Computed values

r²SCAN+rVV10 predicts that a C atom (bonded to 3 H and C; one of 3 alike) of intact adsorbed tBuNH2 on CoSi₂(111) (bare, Si-Co-Si termination) (θ = 0.91 nm⁻²) has a length of the C–H bond of 1.09 Å, a C–C bond length of 1.52 Å and a height above the topmost non-hydrogen atom of the adsorbate-free surface of 3.2 Å.
r²SCAN+rVV10 gives a C atom (bonded to 2 H and 2 C; one of 2 alike) of intact adsorbed trimethyl(pyrrolidino)silane on amorphous HfO2 with 6.7 OH per nm² (coverage 0.84 per nm²) (remark: one small patch, and a learned potential made the glass) a length of the C–H bond of 1.09 Å, a shortest C–C bond length of 1.54 Å, a maximum C–C bond length of 1.55 Å and a height above the topmost non-hydrogen atom of the adsorbate-free surface of -0.2 Å.
r²SCAN+rVV10 predicts that a C atom (bonded to H, O and 2 C) of intact adsorbed iPrOH on (2×2)-O_hcp/Ru(0001) at θ_O = 0.25 (θ = 0.99 nm⁻²) has a length of the C–H bond of 1.09 Å, a length of the C–O bond of 1.47 Å, a C–C bond length of 1.51 Å and a height above the topmost non-hydrogen atom of the adsorbate-free surface of 2.1 Å.
r²SCAN+rVV10 gives a C atom (bonded to H and 2 C, and to 2 Mo of the surface) of intact adsorbed MgCp2 on Mo(110), with half a layer of O in threefold hollows (2×1) (coverage 0.89 per nm²) (remark: partly dissociated, with a bond stretched by over 18%) a length of the C–H bond of 1.10 Å, a C–C bond length of 1.46 Å, a shortest C–Mo bond length to the surface of 2.40 Å, a longest C–Mo(surf) bond length of 2.53 Å and a height above the topmost non-hydrogen atom of the adsorbate-free surface of 1.1 Å.
r²SCAN+rVV10 gives a C atom (bonded to H and 2 C, and to Si of the surface; one of 2 alike) of intact adsorbed pyrrole on Si(100)-p(2×2) (clean, buckled dimers) (θ = 0.85 nm⁻²) a length of the C–H bond of 1.09 Å, a shortest C–C bond length of 1.56 Å, a maximum C–C bond length of 1.58 Å, a C–Si(surf) bond length of 1.97 Å and a height above the topmost non-hydrogen atom of the adsorbate-free surface of 1.3 Å.
r²SCAN+rVV10 predicts that a C atom (in C2H5; bonded to 3 H and C) of reacted AlEt3 (split into C4H10Al (on O) and C2H5 (on Si)) on dried a-SiO₂ slab with a free OH coverage of 1.4 nm⁻² and strained Si exposed at the surface (θ = 0.69 nm⁻²) (remark: one small patch, and a learned potential made the glass; the surface is metastable, as it has a lower form; other products may be lower) has a length of the C–H bond of 1.09 Å, a C–C bond length of 1.53 Å and a height above the topmost non-hydrogen atom of the adsorbate-free surface of -0.1 Å.
r²SCAN+rVV10 gives a C atom (bonded to 3 H and C; the highest in binding energy of 3 such) of gaseous di-sec-butylamine (HNsBu2) (free gas-phase molecule) a length of the C–H bond of 1.09 Å and a C–C bond length of 1.52 Å.
r²SCAN+rVV10 gives a C atom (bonded to H, O and 2 C) of intact adsorbed iPrOH on pristine α-Al₂O₃(0001) (θ = 0.73 nm⁻²) a length of the C–H bond of 1.09 Å, a length of the C–O bond of 1.48 Å, a C–C bond length of 1.51 Å and a height above the topmost non-hydrogen atom of the adsorbate-free surface of 3.2 Å.
r²SCAN+rVV10 gives a C atom (in C2H6N; bonded to 3 H and N; one of 2 alike) of the adsorbed product of the step Ti(NMe2)4 → Ti(NMe2)3* + NMe2* on clean W(110) (θ = 0.88 nm⁻²) (remark: the product may have lower forms) a length of the C–H bond of 1.10 Å, a length of the C–N bond of 1.47 Å and a height above the topmost non-hydrogen atom of the adsorbate-free surface of 2.7 Å.
r²SCAN+rVV10 gives a C atom (bonded to 3 H and C; one of 8 alike) of intact adsorbed Ti(OiPr)4 on β-Si3N4(0001) with 6.0 NH2 and 6.0 NH per nm² (coverage 0.67 per nm²) a length of the C–H bond of 1.09 Å, a C–C bond length of 1.52 Å and a height above the topmost non-hydrogen atom of the adsorbate-free surface of 5.7 Å.
r²SCAN+rVV10 gives a C atom (bonded to 2 H, C and Al; one of 2 alike) of gaseous chlorodiethylaluminium (AlEt2Cl) (free gas-phase molecule) a length of the C–H bond of 1.10 Å, a C–C bond length of 1.53 Å and a length of the C–Al bond of 1.95 Å.
r²SCAN+rVV10 predicts that a C atom (bonded to 3 H and C) of intact adsorbed EtSH on hydroxyl-covered anatase TiO₂(001) with a terminal OH density of 4.7 × 10¹⁴ cm⁻² (θ = 0.78 nm⁻²) (remark: the real surface's full reconstruction is left out) has a length of the C–H bond of 1.09 Å, a C–C bond length of 1.52 Å and a height above the topmost non-hydrogen atom of the adsorbate-free surface of 2.3 Å.
r²SCAN+rVV10 predicts that a C atom (bonded to 3 H and F) of gaseous fluoromethane (CH3F) (free gas-phase molecule) has a length of the C–H bond of 1.09 Å and a length of the C–F bond of 1.39 Å.
r²SCAN+rVV10 gives a C atom (in C6H14NSi; bonded to 3 H and C; one of 4 alike) of reacted SiH3(NiPr2) (split into C6H14NSi (on Ir) and 3 × H (on Ir)) on bare Ir(111) (coverage 0.98 per nm²) (remark: other products may be lower) a length of the C–H bond of 1.09 Å, a C–C bond length of 1.53 Å and a height above the topmost non-hydrogen atom of the adsorbate-free surface of 4.3 Å.
r²SCAN+rVV10 predicts that a C atom (bonded to H and 2 C, and to Rh of the surface; one of 6 alike) of intact adsorbed benzene on clean Rh(111) (θ = 1.01 nm⁻²) has a length of the C–H bond of 1.08 Å, a shortest C–C bond length of 1.43 Å, a maximum C–C bond length of 1.46 Å, a C–Rh(surf) bond length of 2.17 Å and a height above the topmost non-hydrogen atom of the adsorbate-free surface of 2.2 Å.
r²SCAN+rVV10 predicts that a C atom (bonded to H, N and 2 C; C-N 1.46 Å, C-C 1.52 to 1.53 Å) of gaseous N,N'-diisopropylformamidine (HiPr-fmd) (free gas-phase molecule) has a length of the C–H bond of 1.09 Å.
r²SCAN+rVV10 gives a C atom (in C4H10O3P; bonded to 3 H and C) of reacted BuPO3H2 (split into C4H10O3P (on Zr) and H (on O)) on hydroxylated (1̄11) face of monoclinic-phase ZrO₂ bearing 4.5 bridging OH groups per square nanometer (θ = 0.75 nm⁻²) (remark: other products may be lower) a length of the C–H bond of 1.09 Å, a C–C bond length of 1.52 Å and a height above the topmost non-hydrogen atom of the adsorbate-free surface of 3.3 Å.
r²SCAN+rVV10 predicts that a C atom (bonded to H, N and 2 C; one of 2 alike) of intact adsorbed SiH3(NiPr2) on clean Cu(111) (θ = 1.14 nm⁻²) (remark: at best metastable, as a reacted form is lower) has a length of the C–H bond of 1.10 Å, a length of the C–N bond of 1.48 Å, a shortest C–C bond length of 1.52 Å, a maximum C–C bond length of 1.53 Å and a height above the topmost non-hydrogen atom of the adsorbate-free surface of 3.2 Å.
r²SCAN+rVV10 predicts that a C atom (in C4H10AlO; bonded to 3 H and C; one of 2 alike) of reacted AlMe2(OiPr) (split into C4H10AlO (on Ni and Si) and CH3 (on Si)) on clean (010)-oriented NiSi surface (Pnma convention, b shorter than a and c) (θ = 0.44 nm⁻²) (remark: the thin slab distorts; the surface is metastable, as it has a lower form; other products may be lower) has a length of the C–H bond of 1.09 Å, a C–C bond length of 1.51 Å and a height above the topmost non-hydrogen atom of the adsorbate-free surface of 3.2 Å.
r²SCAN+rVV10 gives a C atom (bonded to 3 H and C; one of 6 alike) of gaseous triisopropoxooxovanadium (VO(OiPr)3) (free gas-phase molecule) a length of the C–H bond of 1.09 Å and a C–C bond length of 1.52 Å.
r²SCAN+rVV10 gives a C atom (in C2H7AlN; bonded to 3 H and C) of the adsorbed product of the step N-AlEt2* + NH3 → N-AlEt(NH2)* + C2H6 (earlier: AlEt3 monomer binds at N-H and loses Et as C2H6) on AlN(101̄0) surface with every topmost Al capped by one NH₂ and every topmost N by one H (θ = 1.08 nm⁻²) (remark: the product may have lower forms) a length of the C–H bond of 1.09 Å, a C–C bond length of 1.54 Å and a height above the topmost non-hydrogen atom of the adsorbate-free surface of 2.7 Å.
r²SCAN+rVV10 gives a C atom (in C5H3F6O2; bonded to H, O and 2 C) of reacted hexafluoroacetylacetone (enol) (turned into C5H3F6O2 (with H from the slab, on Si)) on Si₀.₅Ge₀.₅(100)(2×1) surface with one hydrogen atom bonded to each end of every dimer (θ = 0.82 nm⁻²) (remark: one random arrangement of the alloy; other products may be lower) a length of the C–H bond of 1.10 Å, a length of the C–O bond of 1.42 Å, a shortest C–C bond length of 1.49 Å, a maximum C–C bond length of 1.53 Å and a height above the topmost non-hydrogen atom of the adsorbate-free surface of 2.1 Å.
r²SCAN+rVV10 predicts that a C atom (in C5H5Mg; bonded to H, 2 C and Mg; one of 5 alike) of reacted MgCp2 (split into C5H5Mg (on Al and Ru) and C5H5 (on Ru)) on clean RuAl(110) surface (θ = 1.00 nm⁻²) (remark: other products may be lower) has a length of the C–H bond of 1.08 Å, a C–C bond length of 1.42 Å, a length of the C–Mg bond of 2.35 Å and a height above the topmost non-hydrogen atom of the adsorbate-free surface of 4.0 Å.